Calculations on Sn substitution for Mo at the (112)[1-10] symmetric tilt GB in C11b-type MoSi<sub>2</sub> (0.82 nm² per solute atom) with DFT-r2SCAN (remark: not checked against measurements) yield a solute segregation energy to the free surface of MoSi<sub>2</sub>, substitutional bulk reference, most favourable site on either fracture surface (negative favours segregation) of -5.68 eV.

Calculations on Cu substituting for Si at the coincidence interface of tetragonal MoSi2(110) with bcc Ta(110) (one solute atom per 1.06 nm², matched at 3:7 surface cells, rotated by 24.7°, Ta strained by 1.4% and -3.1%) with DFT-r2SCAN (remark: not checked against measurements; an idealized interface, with no sites tried inside the Ta; the conductor would break within itself first) yield a surface segregation energy (bulk MoSi<sub>2</sub> substitutional site → Ta fracture face, negative if segregation is favored) of -0.25 eV.